4H-SiC substrate with its polar faces covered by nitrided SiO2, N atom (bonded to 3 Si at 1.80 to 1.81 Å; 3.2 Å from the defect's centre; 1.0 Å into the 4H-SiC from the interface at the C face (000-1) of 4H-SiC) at interstitial H (charge -1; 0.2 Å into the amorphous SiO2 from the interface at the C face (000-1) of 4H-SiC) in a stack | HSE06 ΔSCF (remark: atoms' shifts narrowly missed their lab check; one small model of the interface; atoms move off their sites) | change in the same atom's N 1s binding energy on introducing the defect -0.38 eV
OH-terminated α-cristobalite SiO2(101) with 4.9 single Si-OH groups per nm², band of the symmetric Ru-C stretch of CH bonded to two C and Ru (one mode per cell) at the reacting site before the step O-Ru(C5H5)* + H2O + H2O → O-Ru(OH)* + CpH + H2O (earlier: RuCp2 binds at O-H and loses Cp as CpH), 1.6 nm² surface cell | PBEsol (remark: such values missed their lab check in r2SCAN+rVV10; less sure, as it couples to atoms that were held) | harmonic vibrational wavenumber ν̃ 439 cm-1
Si–Si bond-breaking reaction of NH4⁺/F⁻ with Si(SiH3)3-SiH3, a cluster model for silicon, in water, 3 additional explicit water molecules, 1 M preassociated etchant, direct pathway without adduct formation | r2SCAN-D4/SMD//B3LYP-D4 (remark: this method missed its lab check; no saddle was found, so a constrained structure stands in for it) | free energy of TS1 (forming Si-F, breaking Si-Si) relative to isolated reactants at 25 °C 142.6 kJ mol⁻¹
bare TiSi2 (001) substrate (C54 phase), F atom (in F4Ta; bonded to Ta, and to Ti of the surface; one of 2 alike) of reacted TaF5 (split into F4Ta (on Si and Ti) and F (on Ti)), 0.64 nm⁻² coverage | r2SCAN ΔSCF on r2SCAN+rVV10 geometries (remark: not checked against measurements; the thin slab distorts; the surface is metastable, as it has a lower form; other products may be lower) | ΔEB(F 1s) + Φ(adsorbate-free surface), relative to the average over 5 F bonded to Ta in gaseous TaF5 -4.11 eV | initial-state part of the F 1s shift (relative to F bonded to Ta in gaseous TaF5, a mean over 5 such atoms, after adding the adsorbate-free surface's work function) -1.27 eV | final-state (screening) part of the F 1s shift (relative to F bonded to Ta in gaseous TaF5, a mean over 5 such atoms, after adding the adsorbate-free surface's work function) -2.84 eV
indium(III) phosphide, O-Be pair (O_P–Be_In), net charge 0 e | r2SCAN (remark: such values missed their lab check, which had only other elements; one k-point can split like atoms by about 0.3 eV) | ΔEB(P 2p) relative to the perfect crystal (initial state, mean of 3 atoms 3.0 Å from the defect centre) -0.15 eV | ΔEB(In 3d) relative to the perfect crystal (initial state, mean of 3 atoms 3.1 Å from the defect centre) 0.37 eV | ΔEB(P 2p) relative to the perfect crystal (initial state, mean of 2 atoms 4.2 Å from the defect centre) 0.05 eV | ΔEB(In 3d) relative to the perfect crystal (initial state, mean of 3 atoms 5.2 Å from the defect centre) -0.03 eV | ΔEB(P 2p) relative to the perfect crystal (initial state, mean of 3 atoms 5.3 Å from the defect centre) -0.02 eV | ΔEB(P 2p) relative to the perfect crystal (initial state, mean of 2 atoms 6.0 Å from the defect centre) -0.08 eV
reaction RuCp2* → Ru(Cp)* + (Cp)* on Ru(10-15) precovered with 11.8 H per nm², supercell area of 1.69 nm² | rev-vdW-DF2 (remark: this method missed its lab check on clean surfaces' barriers; an adsorbate's ring lies on the surface, and has nearly left its metal) | barrier height from the adsorbed reactant to the transition state 0.14 eV
zircon-type hafnium orthosilicate, substitutional Sc on the Hf site (Sc_Hf), total magnetization (μB): 1 for q = 0, 0 for q = -1 | HISS (remark: the same atoms are lower as another defect; such values missed their lab check) | ħω_eff, charge state q = 0, along the 0/-1 configuration coordinate 33 meV | reorganization energy in charge state -1, from the optimized geometry of charge state 0 1.67 eV | dimensionless Huang–Rhys coupling constant S for the defect relaxing in charge state -1 from its charge 0 geometry 40 | ħω_eff, charge state q = -1, along the 0/-1 configuration coordinate 37 meV | emission FWHM at 0 K for electron capture in charge state 0 0.65 eV
bare (111)-oriented Rh, band of the in-plane vibration of H bonded to three Rh (the lower in wavenumber of 2 such; one mode per cell) at the reacting site before the step OMe* + H* → MeOH (earlier: MeOH dissociates at a bond to H), 1.0 nm² surface cell | rev-vdW-DF2 (remark: such values missed their lab check in r2SCAN+rVV10) | harmonic vibrational wavenumber ν̃ 690 cm-1
atom of fluorine bound to the silicon-terminated (10-12) face of NbSi2 already covered with 5.2 chlorine atoms per square nanometer, supercell area of 1.53 nm² | rev-vdW-DF2 (remark: this method missed its lab check on clean surfaces) | adsorption energy (negative values indicate binding) -5.26 eV | ΔE_ads relative to the clean surface (positive = weaker adsorption) -0.10 eV
Br at the Σ3 (111)[1-10] symmetric tilt grain boundary in bcc Mo, one solute atom per 0.69 nm² | RPBE (remark: only its sign in r2SCAN was checked against measurements) | Rice-Wang change in work of separation per solute atom, solute at its most stable site on either fracture surface (negative if embrittling) -4.87 eV
Mg- and W-codoped o-Hf0.5Zr0.5O2 (Pca2₁), Mg at 6.25% and W at 6.25% of the cation sublattice, fully relaxed at zero stress, one Hf14Zr14Mg2W2O64 special quasirandom structure, uniform switching path that exchanges the polar and spacer layers | r2SCAN+rVV10 (remark: not checked against measurements) | energy difference between the reversed and initial states at fixed dopant positions 4.1 meV per formula unit | ferroelectric polarization Ps along c, half of the total reversal 2P_s 53.1 μC/cm2
VSi2 [P6222], free-standing 2.32 nm thick (0001) film, 11 atomic layers, 300 K, current along [10-10] | r2SCAN (remark: not checked against measurements; magnetic here, unlike the bulk, perhaps spuriously) | ballistic conductance per unit width at E − EF = -0.2 eV 8.91 G₀/nm | ballistic conductance per unit width at E − EF = -0.1 eV 8.27 G₀/nm | ballistic conductance per unit width at E − EF = +0.1 eV 8.27 G₀/nm | ballistic conductance per unit width at E − EF = +0.2 eV 8.85 G₀/nm
C_O-F complex near the a-HfO2/a-In2O3 interface, a-In2O3 side of interface 1, d = 6.4 Å | HSE06 (remark: one site in one model; shallow levels aren't counted; includes a wider rearrangement of the stack; its depth differs with its charge) | charge state stable throughout the band gap of amorphous In2O3 5 e
In-Zn-O in the amorphous phase (In:Zn at. ratio 1:5), Zn atom (bonded to 5 O; 3.22 Å from the defect) at interstitial H (charge +1; as a hydroxyl; nearest metals In at 2.5 Å, Zn at 2.5 Å, Zn at 2.6 Å, Zn at 2.8 Å and Zn at 2.8 Å) | LAK on r2SCAN geometries (remark: such values missed their lab check; a learned potential made the glass; includes a lasting rearrangement of the glass; the sign means little, as η is near 1) | ⁶⁷Zn quadrupole coupling constant (C_Q) -7.0 MHz
3-layer WSe2 nanosheet with AbA–BcB–CbC interlayer registry, sites labeled bottom to top, uppercase for anions and lowercase for cations | rev-vdW-DF2 (remark: not checked against measurements; sensitive to the choice of valence shells) | interlayer binding energy per interface 22.72 meV/Å^2
amorphous In-Ga-Zn-O (In:Ga:Zn = 1:1:2), Ga atom (bonded to 4 O; 3.18 Å from the defect) at two interstitial H from a split H2 (charge 0; as one H on metal and a hydroxyl; the metals nearest to either H are Zn at 1.6 Å, Zn at 2.5 Å, In at 2.6 Å, In at 2.6 Å and In at 2.8 Å) | r2SCAN (remark: such values missed their lab check; a learned potential made the glass) | ⁷¹Ga C_Q 22.7 MHz | EFG asymmetry parameter η 0.42
As vacancy near the pseudomorphic Al0.25Ga0.75As/GaAs(001) interface, 5.0 Å into Al0.25Ga0.75As from interface no. 1, site having 1 Al and 3 Ga atoms as bonding partners | r2SCAN (remark: one site in one model; the defect moves or rebonds away from this site; includes a wider rearrangement of the stack; not converged with the cell's size; the same calculation in HSE06 missed its lab check) | Et − Ev (-1/-3), GaAs 0.76 eV
Si3H8* → SiH3SiH2SiH2* + H* on F-precovered, Si-terminated TaSi2(10-12) (15.7 F/nm²), supercell area of 1.53 nm² | optB88-vdW//rev-vdW-DF2 (remark: the same calculation in rev-vdW-DF2 missed its lab check on clean surfaces' barriers; the layer has a lower arrangement that the search missed; the surface itself rearranges; counts from the reactant's rearranged layer; the search may have missed a lower arrangement of the layer; may include a further rebuilding of the surface) | ETS relative to the gas-phase reactant 0.16 eV
Ga-Zn-O in the amorphous phase (Ga:Zn at. ratio 1:1), O atom (bonded to 1 Ga and 3 Zn; 2.97 Å from the defect) at an O vacancy holding two H (charge +2; as one H on metal and a hydroxyl; the missing O was bonded to 2 Ga and 1 Zn; nearest metals Ga at 1.8 Å, Zn at 2.2 Å, Ga at 2.9 Å, Zn at 3.1 Å and Ga at 3.2 Å) | LAK on r2SCAN geometries (remark: such values missed their lab check; a learned potential made the glass; the sign means little, as η is near 1) | NQCC C_Q for ¹⁷O 2.68 MHz
the reaction CH3CH(CH3)OH* → CH3CH(CH2)OH* + H* on Ir(111) precovered with 1.9 (MeCp) per nm², 1.61 nm² cell | harmonic transition-state theory on rev-vdW-DF2 (remark: this method missed its lab check on clean surfaces' barriers; any barrier to entering the layer is left out; may be too fast, as any rise to the separated fragments isn't counted) | log10 of the reactive sticking coefficient at 300 °C, neglecting site blocking by the layer -5.1
near-interfacial V_O defect with one H atom added, a-SiO2 on a-InGaZnO4, a-SiO2 side of interface 2, d = 1.5 Å | HSE06 (remark: one site in one model; shallow levels aren't counted; the passivant doesn't stay bonded at the defect; includes a wider rearrangement of the stack) | charge state stable throughout the band gap of amorphous InGaZnO4 3 e
monoclinic HfO2 [P21/c], C on O's site next to In on Hf's site, in its lowest form at each charge | r2SCAN (remark: the pair may not be bound; its two charges lie on unlike sites or axes; not checked against measurements) | (0/3−) CTL above the VBM 2.49 eV | pressure coefficient of ε(0/-3) − EV 19 meV/GPa | ∂(E_CBM − ε(0/-3))/∂P -14 meV/GPa
amorphous In-Ga-Zn oxide (In:Ga:Zn = 10:1:1), In atom (bonded to 5 O and 1 H; to 6 O without the defect; 1.87 Å from the defect) at an O vacancy holding two H (charge 0; as two H on metals; the missing O was bonded to 2 In and 1 Ga; nearest metals In at 1.8 Å, In at 2.1 Å, Ga at 2.9 Å, In at 3.2 Å and In at 3.5 Å) | r2SCAN (remark: such values missed their lab check, which had only other elements; a learned potential made the glass) | ¹¹⁵In NQCC (C_Q) 181 MHz | EFG asymmetry parameter η 0.81
amorphous In-Ga-Zn-O (In:Ga:Zn = 2:1:3), Ga atom (bonded to 4 O; 3.46 Å from the defect) at interstitial H (charge -1; as a hydroxyl; nearest metals Zn at 2.3 Å, Zn at 2.3 Å, Zn at 2.5 Å, Zn at 2.6 Å and Zn at 2.8 Å) | r2SCAN (remark: such values missed their lab check; a learned potential made the glass; metals trap two of the electrons, and in HSE06 such forms are almost never as stable as charge +1; includes a lasting rearrangement of the glass) | ⁷¹Ga C_Q 7.3 MHz | EFG asymmetry parameter η 0.59